1. CH2-bridged OSG (SiCOH) with CH2 at 25% of the bridging sites (modeled as Si32C16O48H32), reaction Si-O + H2O → Si-OH + H-O of one molecule with one Si-O bond, for one 1.63 Å Si–O bond selected for low transition-state energy, attacked Si coordinated by 3 O and 1 C, leaving O by 2 Si, Si–O–Si angle 138°: r2SCAN on r2SCAN+rVV10 geometries (remark: the same calculation in r2SCAN+rVV10 missed its lab check on reaction energies; the glass is a bond-switching model) reaction energy ΔE referenced to the isolated molecule and the bare glass, negative if favorable -0.09 eV
2. amorphous HfO2, reaction Hf-O + NH3 → Hf-NH2 + H-O of one molecule with one Hf-O bond, at one 3.55 Å bond picked for a low transition state, with the attacked Hf bonded to 6 O, and the leaving O to 3 Hf at angles of 85°, 95° and 126° to the bond: r2SCAN+rVV10 (remark: a learned potential made the glass; the attacked bond doesn't fully break) calculated E_LUMO − E_HOMO at Γ for the TS cell 4.54 eV, calculated product-state energy gap of the cell at the Gamma point 4.50 eV
3. adsorbed ethanol on the bare (111) surface of rhodium, intact molecule, surface coverage 1.01 nm^-2: r2SCAN+rVV10 (remark: this method missed its lab check) binding energy to the surface (negative if bound) -0.94 eV
4. *RuOF → *RuO + *F on Ru(0001) predosed with iodine to 5.9 atoms nm⁻², 1.02 nm² surface supercell: rev-vdW-DF2 (remark: the barrier may be too low, as DFT didn't follow the whole path) d_TS(Ru-F), breaking bond 2.65 Å, magnitude of the imaginary frequency at the transition state in the rigid-slab approximation 47 cm-1, q_Bader(ads) at the TS -1.00 e, zero-point energy correction to the forward activation energy 0.00 eV
5. defect complex of an oxygen vacancy and an added hydrogen atom near the a-HfO2/a-InGa3Zn2O8 heterointerface, 0.7 Å into the a-InGa3Zn2O8 from interface 1: HSE06 (remark: one site in one model; a nearby site is lower; a lower state of another sort isn't counted; a lower structure may be missing; the passivant doesn't stay bonded at the defect; its depth differs with its charge; not checked against measurements) reaction energy of passivation with H2 as the atomic reservoir, E_F at midgap of amorphous InGa3Zn2O8 (negative if exothermic) -2.23 eV
6. initially clean Ge(100)-p(2×2) with buckled dimers after adsorption of 4.7 H atoms per nm², removal of one surface atom as GeH2(g), surface unit cell of 1.28 nm²: r2SCAN+rVV10 (remark: not checked against measurements; an upper bound) E_rem, lowest value among the sites found, any ligands sourced from the surface 5.02 eV
7. gas-phase ion-pair formation e⁻ + Nb(NtBu)(OH) → Nb(NtBu)⁺ + OH⁻ + e⁻: B2GP-PLYP-D3(BJ)//ωB97X-D3(BJ) (remark: not checked against measurements; a ground state's spin is unsure) E_th (thermochemical, 0 K) 9.54 eV
8. the reaction Ta(cyclo[CCHCHCHCH])(Cp)* → Ta(Cp)* + cyclo[CCHCHCHCH]* on Si-terminated TaSi2(10-12): harmonic transition-state theory on optB88-vdW//rev-vdW-DF2 (remark: the same calculation in rev-vdW-DF2 missed its lab check on barriers) log10 of the forward rate coefficient in s⁻¹ at 200 °C 4.7, log10 of the forward rate coefficient in s⁻¹ at 300 °C 6.2, log10 of the forward rate coefficient in s⁻¹ at 400 °C 7.3, log10 of the backward rate constant in site⁻¹ s⁻¹ at 300 °C and unit coverages 2.1
9. H solute at the Σ5 (210)[001] STGB in bcc Mo, number of solute atoms per unit GB area = 1.13 nm⁻²: RPBE (remark: the same calculation in r2SCAN missed its lab check) segregation energy at the most stable site, relative to the most stable site in bulk Mo (negative = bound) -0.83 eV
10. shorted FeCAP made of (001)-oriented Pca21 Hf0.5Zr0.5O2 and (0001)-oriented, boron-terminated TiB2 electrodes, 8 cation planes thick, ordered alloy, AlB2-type TiB2 strained to fit the film, abrupt single-domain model, polarization counted from cubic fluorite, at the interface that the polarization points away from: r2SCAN+rVV10 (remark: not checked against measurements) areal density of Hf(film)–B(electrode) contacts 12.6 per nm², minimum distance between Hf in the film and B in the electrode 2.67 Å, mean contact distance d(Hf_film–B_electrode) 2.94 Å
11. monoclinic gallium oxide, complex formed by hafnium substituting for gallium and carbon substituting for oxygen, charge -1, at a 6-fold site of Ga and a 4-fold site of O, C1 symmetry, local vibrational mode: the only one, mainly a stretch of Ga-C: PBEsol at r2SCAN's lattice (remark: its lab check passed, but had no case like this) vibrational frequency in the harmonic approximation 909 cm-1
12. Si(111) with one H on each top Si atom, etch step (*Si)3SiF + HF(g) + H2O(g) → (*Si)2SiF2 + *SiH + H2O(g) (HF breaking the Si-Si back bond, with H2O as the proton's relay), surface unit cell of 1.15 nm²: ωB97M-V//r2SCAN+rVV10 (remark: not checked against measurements; other bonds change too) energy of reaction between the separated reactants and the separated products -0.65 eV, reaction energy from the separated reactants to the adsorbed products, before desorption -0.85 eV, reaction energy of the product desorption step 0.20 eV
13. amorphous In2O3, O atom (bonded to 4 In at 2.08 to 2.36 Å), defect-free, quenched sample 2: HSE06 on r2SCAN geometries (remark: such values missed their lab check; a learned potential made the glass) ¹⁷O quadrupole coupling C_Q (eQV_zz/h) 2.66 MHz
14. hydroxylated α-Al2O3(1-102) with 4.1 terminal OH and 4.1 bridging OH per nm², with SiCl4 adsorbed, intact molecule, surface coverage 0.82 nm^-2: r2SCAN+rVV10 (remark: not checked against measurements; at best metastable, as a reacted form is lower in r2SCAN+rVV10) binding energy to the surface (negative if bound) -1.21 eV
15. uncovered (110) surface of TiO2 in the rutile structure, etch step SOCl2(g) → Cl (on 1 Ti) + SOCl (on 1 O and 1 Ti) (SOCl2 breaking its S-Cl bond), surface unit cell of 1.15 nm²: r2SCAN+rVV10 (remark: not checked against measurements; sensitive to the slab's thickness) activation energy E_a, referenced to the adsorbed state 0.24 eV, apparent activation barrier relative to the separated reactants -0.81 eV, transition-state energy relative to the final state, E_TS − E_FS 1.32 eV, overall barrier (largest rise from any state to a later one) 0.24 eV
16. polar o-Hf0.5Zr0.5O2 with 3.12% of the cations replaced by Be and 1.56% of the O sites left vacant as compensation, (001) film, biaxial strain ε = +2%, one quasi-random cation arrangement in a Zr16Hf15BeO63 cell: LDA (remark: not checked against measurements) a 5.294 Å, unit-cell edge b 5.095 Å, c 4.967 Å
17. clean NiSi(010) slab (Miller indices referred to the Pnma cell with b shortest), Cl atom (bonded to Al, and to Si of the surface) of intact adsorbed AlCl3, adsorbed at an areal density of 0.89/nm²: r2SCAN ΔSCF on r2SCAN+rVV10 geometries (remark: not checked against measurements; the thin slab distorts; the surface is metastable, as it has a lower form) Cl 2p3/2 core-electron binding energy shift (ΔCEBE) relative to Cl bound to Al in an isolated AlCl3 molecule once the adsorbate-free substrate's work function is added -2.19 eV, initial-state term of ΔE_B(Cl 2p3/2) relative to Cl attached to Al in AlCl3 gas, after adding the work function Φ of the adsorbate-free surface 0.70 eV, Cl 2p3/2 final-state shift (screening part only) vs. Al-bonded Cl in AlCl3(g), after adding the adsorbate-free surface work function -2.89 eV
18. ZrO2 (P42/nmc), interstitial Pd: DD-RSH-CAM (remark: a further charge may be stable; a lower state may be missing; this method missed its lab check) upper limit of the stable charge-state range 4 e, q_min (lowest stable charge state) 0.00 e
19. 4H-silicon carbide, carbon-site vacancy, C(k) site, total magnetization 0 μ_B (q = +2) and 1 μ_B (q = +1): r²SCAN (remark: such values missed their lab check) reorganisation energy λ for q = +2, starting at the q = +1 equilibrium geometry 0.57 eV, Huang–Rhys factor for lattice relaxation after the charge-state change +1 → +2, evaluated in charge state +2 12, effective phonon energy ħΩ in charge state +2, along the +2/+1 configuration coordinate 42 meV, reorganisation energy λ for q = +1, starting at the q = +2 equilibrium geometry 0.51 eV, Huang–Rhys factor for lattice relaxation after the charge-state change +2 → +1, evaluated in charge state +1 11, effective phonon energy ħΩ in charge state +1, along the +2/+1 configuration coordinate 40 meV
20. gaseous BeCl2, name: beryllium dichloride: ωB97M-V without VV10//ωB97X-D3(BJ) μ 0.00 D
21. gallium nitride (GaN) (P6_3mc, hexagonal), wurtzite, uniaxial tension along [2-1-10], all other stress components relaxed: r²SCAN ΔV/V_0 at 15% tensile strain 6.1 %, ΔV/V_0 at 17.5% tensile strain 6.8 %, ΔV/V_0 at 20% tensile strain 7.4 %, ΔV/V_0 at 22.5% tensile strain 7.7 %, ΔV/V_0 at 25% tensile strain 7.6 %, ΔV/V_0 at 26.4% tensile strain 7.0 %
22. TiN(111), with a full layer of O in the places of the next N, and H on one O in three, reaction pyridine → C5H4N* + H* (by C-H scission), 0.93 nm² cell, gas at 10 Pa: transition-state theory on optB88-vdW//r2SCAN+rVV10 (remark: r2SCAN+rVV10 missed its lab check on sticking probabilities; from a constrained structure, not a true saddle; with estimated vibrations) Arrhenius activation energy E_a with the adsorbed state as initial state, T = 250 °C 3.71 eV, common logarithm of the forward reaction rate coefficient (per second, from the adsorbed state) at 250 °C -23.4, log10 of the reverse rate constant in s⁻¹ at 250 °C -4.6, log10 of the probability of reaction per gas-surface collision at 250 °C -31.9
23. loss of one Cl atom from adsorbed SiBr2Cl to the surface, forming SiBr2* and Cl*, on Si-terminated NbSi2(10-12): RPBE//rev-vdW-DF2 (remark: not checked against measurements) reaction energy with each species adsorbed separately -0.25 eV
24. O interstitial in amorphous In-Ga-Zn-O (In:Ga:Zn = 5:1:3), at a site where it rests at charge 0 as a peroxide ion, with O bonded to Ga at 2.03 Å, Zn at 2.14 Å, In at 2.37 Å, and O bonded to Zn at 2.13 Å, Zn at 2.21 Å, In at 2.31 Å: HSE06 (remark: a learned potential made the glass; not checked against measurements, and a related check on crystals missed; one site in one model) (0/2-) level relative to the valence band maximum 1.50 eV
25. bare Co(0001), ordered monolayer of the alkyne C10H18 (R-C≡CH → RCC* + ½ H2, R = octyl): r2SCAN+rVV10 on rev-vdW-DF2 geometries (remark: this kind of calculation missed its lab check) most stable coverage by energy per molecule (among 3.81, 4.76 and 5.44) 3.81 molecules/nm²
26. amorphous InGaZnO4, O atom (bonded to 2 In and 1 Ga; 2.87 Å from the defect) at an O vacancy holding one H (charge -1; as H on metal; the missing O was bonded to 3 In and 1 Zn; nearest metals Zn at 1.6 Å, In at 1.9 Å, In at 2.4 Å, In at 2.4 Å and Ga at 3.5 Å): r²SCAN (remark: such values missed their lab check; a learned potential made the glass; metals trap two of the electrons, and in HSE06 such forms are almost never as stable as charge +1) ¹⁷O quadrupole coupling C_Q (eQV_zz/h) 5.16 MHz, asymmetry parameter of the nuclear quadrupole interaction 0.58
27. reaction ZrCl4* + H* → ZrCl3* + HCl* on Si-terminated ZrSi2(021) (axes c < a < b): r2SCAN+rVV10//rev-vdW-DF2 (remark: this method puts whole depositions too far uphill) reaction energy with each species adsorbed separately 1.40 eV
28. 2H-tungsten diselenide, complex formed by phosphorus substituting for selenium and nitrogen substituting for selenium, 2H stacking, cell parameters taken from experiment, defect charge 0: r²SCAN Bader charge of one Se atom 5.2 Å from the defect center -0.56 e
29. single-layer In2Se3 (α-In2Se3 prototype), at -1% biaxial strain, in a form with sixfold metals and the middle anion moved along a lattice vector, on the polar form's lattice: r2SCAN+rVV10 (remark: not checked against measurements) ΔE_tot w.r.t. the polar polymorph -13.84 meV per 5-atom cell
30. CuAl (C2/m, monoclinic), antisite disorder, long-range order parameter S = 0.50, with 1 fully ordered and 0 fully disordered, static lattice, directionally averaged: LDA + Kubo-Greenwood on PBEsol geometries (remark: not checked against measurements; not fully relaxed) residual resistivity ρ_0 37.8 μΩ cm
31. bare Pt(111), one impact of a neutral 4 eV Xe atom, incident at 45° from the normal, on a line that passes 0.88 Å from Pt at the top and 1.29 Å from Pt at the top, slab at 0 K, depths below the host's highest atom, negative above it: r2SCAN molecular dynamics (remark: one trajectory, not a mean) shortest projectile–atom distance in the 1.3 fs snapshot 4.44 Å, shortest projectile–atom distance in the 27.2 fs snapshot 3.94 Å, shortest projectile–atom distance in the 53.6 fs snapshot 3.46 Å, shortest projectile–atom distance in the 80.2 fs snapshot 3.05 Å, shortest projectile–atom distance in the 107.6 fs snapshot 2.76 Å, shortest projectile–atom distance in the 137.2 fs snapshot 2.37 Å
32. surface reaction CH3NH* → CH2NH* + H* on the Si-terminated MnP-type RhSi(011) surface (axes b < a < c): harmonic transition-state theory on optB88-vdW//rev-vdW-DF2 (remark: the same calculation in rev-vdW-DF2 missed its lab check on barriers) log10 of the forward rate coefficient in s⁻¹ at 200 °C 3.4, log10 of the forward rate coefficient in s⁻¹ at 300 °C 4.9, log10 of the forward rate coefficient in s⁻¹ at 400 °C 5.9, log10 of the backward rate constant in site⁻¹ s⁻¹ at 300 °C and unit coverages 11.6